Simulation summary

At the r²SCAN level, tetragonal MnNdN2 [#122] shows a density of 6.98 g/cm³ and a states at Fermi level of 0.024 per eV per atom.